DFT results

| formula | space group | system | theory | remark | result |
|---|---|---|---|---|---|
| Ga3Al2NP4 | - | (010) slab, thickness: approx. 8 Å, indexing: ordered cell, substitution: As for outermost P | r²SCAN | - | theoretical electronic band gap 1.75 eV |
| monoclinic PbSn5Te6 | C2/m, monoclinic | (010) slab, 20.1-Å-thick slab | LDA | - | E_vac − E_VBM 4.65 eV |
| orthorhombic LiLaSn2 | Cmcm, orthorhombic | - | r²SCAN | - | density of states within about 0.2 eV of the Fermi energy 0.276 states/eV per atom |
| tetragonal LaSb | P4/mmm, tetragonal | (110) slab, 11.7-Å-thick slab | r²SCAN | doubtful | density of states within about 0.2 eV of the Fermi energy 0.410 states/eV per atom |
| Au3GaSn | P21/m | - | AM05 | doubtful: it includes the strain energy of another functional's geometry | formation energy per atom -0.06 eV/atom |
| LaCoN3 | C2/m | - | HSE | - | theoretical width of the largest electronic gap close to E_F 1.414 eV; theoretical ε(lowest unoccupied) − ε(highest occupied) 1.414 eV |
| hexagonal SrHSBr | P63mc, hexagonal | (11-20) slab, 7.0-Å-thick slab | GGA-PBEsol | - | E_vac − E_VBM 5.40 eV |
| monoclinic Cs3K2AuBi2 | C2/m, monoclinic | - | r²SCAN | - | theoretical electronic band gap 0.90 eV |
| monoclinic AgSbS2 | P2/c, monoclinic | (001) slab, 10.8-Å-thick slab | HSE | - | avg. NN distance r_NN 2.460 Å; film thickness (nucleus to nucleus) 9.307 Å; shortest interatomic distance d_min 2.385 Å |
| hexagonal PuCl3 | P63/m, hexagonal | - | PBEsol+SOC | - | highest spin magnetic moment among all atomic sites 4.644 μB; largest magnitude of the atomic orbital moment μ_L 3.409 μB |
| monoclinic Pt3Au2Cu4 | C2/m, monoclinic | - | OFR2 | doubtful: it includes the strain energy of another functional's geometry | formation energy per atom -0.08 eV/atom |
| tetragonal BaIr4Si4 | I4/m, tetragonal | (001) slab, 8.2-Å-thick slab | HSE | doubtful: it includes the strain energy of another functional's geometry | surface formation energy 1.70 J/m^2 |
| CaZnGe | P63/mmc | (11-20) surface, 6.4 Å film | GGA-PBEsol | - | surface formation energy 1.20 J/m^2 |
| orthorhombic Pt4NiCu11 | Fmmm, orthorhombic | Au_Cu center (site 5 of 5), 1-in-22 replacement | GGA-PBEsol | - | density of states within about 0.4 eV of the Fermi energy 0.669 states/eV per atom |
| orthorhombic Mg5BeNiO8 | Immm, orthorhombic | - | r²SCAN | - | electron effective mass 0.96 m_0 |
| tetragonal NiAu3 | P4/mmm, tetragonal | (110) slab, 8.2-Å-thick slab | HSE03 | doubtful: it includes the strain energy of another functional's geometry | surface formation energy 1.18 J/m^2 |